Calculated properties

orthorhombic NiPt3Ag2Cu2Al8 (space group Fmm2) / PBEsol / formation energy -0.42 eV per atom
tetragonal TlHF2 (space group I4/mcm) / LDA (remark: doubtful: it includes the strain energy of another functional's geometry) / formation energy -1.87 eV per atom
monoclinic AlInGa6Te6Se2 (space group Cm) / r2SCAN+D3(BJ) (remark: doubtful: it includes the strain energy of another functional's geometry) / formation energy -0.49 eV per atom
tetragonal CaRhSb2 (space group P4/nmm) / HSE06 (remark: doubtful: it includes the strain energy of another functional's geometry) / formation energy -0.79 eV per atom
monoclinic Ba2Mg2BiSbH2 (space group P21/m) / r2SCAN / formation energy -0.83 eV per atom
tetragonal HfTiCu3 (space group P4/nmm) / LDA (remark: doubtful: it includes the strain energy of another functional's geometry) / formation energy -0.11 eV per atom
SrAg2GeSi (space group I4mm) / r2SCAN+rVV10 / formation energy -0.34 eV per atom
monoclinic BaPt2Sb2 (space group C2/m) / MACE-MPA-0 (machine-learned potential) / formation energy -0.82 eV per atom
monoclinic Ca2AlBiO6 (space group P21/c) / LDA (remark: doubtful: it includes the strain energy of another functional's geometry) / formation energy -2.51 eV per atom
triclinic Na2In2AsP (space group P-1) / r2SCAN+D3(BJ) (remark: doubtful: it includes the strain energy of another functional's geometry) / formation energy -0.47 eV per atom
rhombohedral Ba6Sr8Ca (space group R-3) / PBEsol / formation energy 0.04 eV per atom
monoclinic Pb3SeTe2 (space group C2/c) / PET-OMat-S (machine-learned potential) / formation energy -0.46 eV per atom
SrCaZnS3 (space group Cmcm) / PBEsol / formation energy -1.69 eV per atom
orthorhombic La3Pt2NiZnSn2 (space group Amm2) / r2SCAN / formation energy -0.93 eV per atom
tetragonal Si4C (space group I41/amd) / PBEsol / formation energy 0.24 eV per atom
Mg3CrN4 (space group C2/m) / PET-OMat-S+D3(BJ) (machine-learned potential) / formation energy -0.86 eV per atom